Calculated properties

At the one-shot HSE06 on r2SCAN+rVV10 orbitals and geometries level, the 6-cation-layer free-standing (001) slab of α-PbO2-structured GeO2 (Pbcn) (indexed on a 4.3 × 5.3 × 4.8 Å cell, 2×1 cell, with 2 H2O taken up on each face per 46 Å² cell) (remark: this method missed its lab check; sensitive to the arrangement of H; the k-mesh can miss a band edge) shows a mean bulk-based ionization potential (IP) of the top and bottom surfaces of 8.46 eV.
According to r2SCAN+rVV10, an unsupported slab model of β-Ga2O3(100) built from 6 cation layers of the C2/m crystal (indexed on a 12.2 × 3.0 × 5.8 Å cell, 2×1 cell, bare, doped with 1 Mg for Ga and 1 interstitial H per 35 Å² cell, dopants in the middle layers) (remark: not checked against measurements; the k-mesh can miss a band edge) has an ionisation potential referenced to the higher of the two faces' vacuum levels of 7.28 eV, an ionisation energy on the lower-vacuum-level side of 7.10 eV, an EEA on the high-vacuum-level side of the film of 4.54 eV, an EA (lower-vacuum-level face) of 4.36 eV and a calculated VBM–CBM gap (counting any surface states) of 2.74 eV.
At the r2SCAN+rVV10 level, a polar o-phase (Pca21) ZrO2 (111) film with 6 layers of metal ions and vacuum on both sides (polar axis c, 1×2 cell, with 2 × (OH⁻ added on the positive face and H⁺ added on the negative face), doped with 2 Al for Zr and 1 O vacancy per 92 Å² cell, dopants in the outermost cation layer at the polarization's negative face) (remark: not checked against measurements; includes a lasting rearrangement of the host; sensitive to the arrangement of H; the k-mesh can miss a band edge) shows an ionization energy at the positive polar face of 6.50 eV, an ionization potential (IP) of the negative polar face of 6.37 eV, an E_vac − E_CBM at the positive polar face of 2.33 eV, an E_vac − E_CBM at the negative polar face of 2.20 eV and a calculated VBM–CBM gap (counting any surface states) of 4.17 eV.
According to r2SCAN+rVV10, a free-standing (100) film of 6 cation layers cut from polar orthorhombic (Pca21) Hf0.5Zr0.5O2 (polar axis c, Hf and Zr in alternate planes, 1×2 cell, bare, doped with 1 Ba for Hf and 1 O vacancy per 51 Å² cell, dopants in the middle layers) (remark: not checked against measurements; the k-mesh can miss a band edge) has an IP (face with the higher vacuum level prior to doping) of 6.97 eV, an ionization potential, face with the lower vacuum level before doping of 7.64 eV, an EA of the face with the higher vacuum level before doping of 3.32 eV, an electron affinity at the face with the lower vacuum level before doping of 3.99 eV and a calculated VBM–CBM gap (counting any surface states) of 3.65 eV.